First-principles data

SiClF₃* → SiClF₂* + F* on Co/Si-terminated CoSi₂(110) was studied in harmonic transition-state theory on r2SCAN+rVV10//rev-vdW-DF2 (remark: the same calculation in rev-vdW-DF2 missed its lab check on barriers; DFT didn't follow the whole path), where its log10(k1/s⁻¹), forward step, T = 200 °C equals 3.2, its log10(k1/s⁻¹), forward step, T = 300 °C equals 4.7, its log10(k1/s⁻¹), forward step, T = 400 °C equals 5.7, its log10 kb (s⁻¹ per site, unit coverages) at 300 °C equals 1.0 and its log₁₀ of the surface reaction probability per collision from the gas phase at 300 °C equals -8.0.
Within ωB97M-V//r2SCAN+rVV10, the ligand transfer F* + Ga(CH3)3 → CH3* + GaF(CH3)2, which hands CH3 to a top Hf atom (originally bonded to 5 F and 1 O) on amorphous HfO₂ with 6.7 F/nm² (periodic surface cell, 1.19 nm² in area) (remark: not checked against measurements; one patch of a glass that a learned potential made; the surface is metastable, as it has a lower form) is found to have an adsorption energy before reaction (negative if bound) of -0.97 eV, an overall reaction energy, separated reactants to separated products of 0.94 eV, an energy of reaction from the isolated reactants to the adsorbed products, without desorption of -0.65 eV and a product desorption energy of 1.59 eV.
An O atom (bonded to 4 In; 3.64 Å from the defect) at interstitial H (charge -1; as a hydroxyl; nearest metals In at 2.4 Å, In at 2.7 Å, In at 2.8 Å, Ga at 2.9 Å and In at 3.4 Å) in In-Ga-Zn oxide (amorphous, 10:1:1 metal atomic ratio) was studied in LAK on r2SCAN geometries (remark: such values missed their lab check; a learned potential made the glass; the structure isn't a minimum in HSE06; it may ionize in a larger cell; metals trap two of the electrons, and in HSE06 such forms are almost never as stable as charge +1; includes a lasting rearrangement of the glass), where its ¹⁷O quadrupolar coupling constant C_Q equals -3.31 MHz.
an O vacancy near the interface of SiO2 on relaxed Si0.25Ge0.75(001) (5.4 Å into the amorphous SiO2 from interface 1, total charge 0, reaction: Si-Si + H2 → Si-H + H-Si) was studied in r²SCAN (remark: one path at one site in one model; may include a change elsewhere in the stack; only H's modes are counted; not checked against measurements), where its ZPE correction to Ea,fwd with ordinary hydrogen (protium) equals 0.016 eV, its ZPE correction to the forward barrier (D) equals 0.012 eV, its ZPE correction to the reverse activation energy (H) equals -0.105 eV, its ΔE_ZPE,rev (D) equals -0.074 eV, its zero-point vibrational energy (ZPVE) correction to the energy of reaction, with H equals 0.121 eV and its reaction-energy shift from zero-point motion for ²H equals 0.086 eV.